Calculated properties

HfSiO4 (I41/amd), B on Hf's site / r2SCAN / shortest B–O bond length, q = -1 1.38 angstrom / off-center distance of the B dopant, charge state -1 1.41 angstrom
yttrium aluminum garnet (Y3Al5O12), B-on-O substitution (B_O) / r2SCAN (remark: this charge state isn't settled) / shortest B–O bond length, q = +5 1.45 angstrom / off-center distance of the B dopant, charge state +5 2.41 angstrom / shortest B–O bond length, q = +3 1.47 angstrom / off-center distance of the B dopant, charge state +3 1.60 angstrom / shortest B–O bond length, q = +2 1.52 angstrom / off-center distance of the B dopant, charge state +2 1.27 angstrom
rhombohedral BaTiO3, B-on-Ba substitution (B_Ba) / DD-RSH-CAM / shortest B–O bond length, q = +1 1.37 angstrom / off-center distance of the B dopant, charge state +1 1.78 angstrom / shortest B–O bond length, q = 0 1.37 angstrom / off-center distance of the B dopant, charge state 0 1.77 angstrom
alpha-Al2O3 (R-3c), B on Al's site / HSE06 / shortest B–O bond length, q = +3 1.44 angstrom / off-center distance of the B dopant, charge state +3 0.74 angstrom / shortest B–O bond length, q = +2 1.46 angstrom / off-center distance of the B dopant, charge state +2 0.60 angstrom / shortest B–O bond length, q = +1 1.41 angstrom / off-center distance of the B dopant, charge state +1 0.81 angstrom
ZnInGaO4 (R3m), B on O's site, on the 3a site with 3 Ga neighbours at a mean 1.91 Å / r2SCAN / shortest B–O bond length, q = +5 1.38 angstrom / off-center distance of the B dopant, charge state +5 2.50 angstrom / shortest B–O bond length, q = +3 1.39 angstrom / off-center distance of the B dopant, charge state +3 2.49 angstrom
cubic In2O3, B-on-In substitution (B_In), Wyckoff position 24d, coordinated by 6 O at an average distance of 2.19 Å / DD-RSH-CAM / shortest B–O bond length, q = 0 1.39 angstrom / off-center distance of the B dopant, charge state 0 1.14 angstrom
B-Ta2O5, B-on-Ta substitution (B_Ta) / r2SCAN (remark: this charge state isn't settled) / shortest B–O bond length, q = +1 1.44 angstrom / off-center distance of the B dopant, charge state +1 0.95 angstrom / shortest B–O bond length, q = -2 1.35 angstrom / off-center distance of the B dopant, charge state -2 1.12 angstrom
normal spinel MgAl2O4, B-on-Mg substitution (B_Mg) / r2SCAN (remark: this charge state isn't settled) / shortest B–O bond length, q = 0 1.54 angstrom / off-center distance of the B dopant, charge state 0 0.92 angstrom